* o-HfO2 in Pca2_1, fluorine at the oxygen position (FO), 3-coordinate O site, mean O–Hf bond length 2.10 Å, spin-only moments 1 μB (charge 0) and 0 μB (charge -1), charge 0 in a higher-lying local minimum: HSE (remark: one charge is never the lowest (negative U); such barriers missed their lab check, and real ones can be far lower) ΔE_b for electron capture, q = 0 (classical, from potential energy curves along the configuration coordinate) 0.03 eV, Marcus electron-capture barrier, q = 0 0.04 eV